Computed values

formula  space group  method  result
KAlTe2  C2/c, monoclinic  r2SCAN  ρ 3.70 g/cm^3; decomposition energy ΔE_d (compound minus competing phases) -73 meV atom⁻¹; atomisation energy per atom 3.21 eV per atom
Sn(TeO3)2  Pc, monoclinic  r2SCAN  magnetic moment 0.00 μB/atom
InNbS2  P6_3/mmc, hexagonal  r2SCAN  magnetic moment 0.00 μB/atom
SnGeP2Se6  P1  r²SCAN+rVV10  magnetic moment 0.00 μB/atom